Compound	Symmetry	System	Theory	Result
NiAs-type BaO	-	-2% (101̄0) biaxial strain	rigid-ion Morse (force field)	energy relative to the unstrained structure 5.318 meV/atom; average in-plane normal stress (+ tensile, − compressive) -2.075 GPa
PtS₂	No. 166	-1.2% (0001) biaxial strain	rev-vdW-DF2	energy relative to the unstrained structure 3.652 meV/atom; average in-plane normal stress (+ tensile, − compressive) -2.472 GPa
GaAl₃SbAs₃	No. 160	uniaxial strain ε = -2.4% along [11̄00]	DFT (r2SCAN)	energy relative to the unstrained structure 4.909 meV/atom; uniaxial stress σ (positive in tension) -2.673 GPa
LiVTe₂	No. 194	+1% (0001) biaxial strain	DFT (LDA)	energy relative to the unstrained structure 1.558 meV/atom; average in-plane normal stress (+ tensile, − compressive) 1.225 GPa